DFT results

Crystal, Symmetry, System, Method, Remark, Result, expt.
zincblende InP, F-43m, -, GW (G₀W₀@PBE), -, computed minimum direct energy gap 1.210 eV, band gap 1.35 eV (300 K)
cubic LuIn3, Pm-3m, -, PET-OMAD-S (machine-learned potential), -, min. optical phonon freq. at Γ (imag. as negative) 83.06 cm^-1, -
AlBCSe, P3m1, on the lattice of AlBCS, r2SCAN+rVV10, -, computed VBM–CBM gap 0.00 eV, -
orthorhombic Fe3NiO4, Pmmm, "+2% biaxial strain in (001), no Poisson relaxation", LDA, doubtful, density of states within about 0.2 eV of the Fermi energy 0.802 states/eV per atom; spin polarisation near the Fermi level -79.99 %, -